According to PET-OMat-S (machine-learned potential), CdGa2S2Se2 in P1 (remark: without LO-TO splitting) has a highest zone-center phonon of 323 cm⁻¹.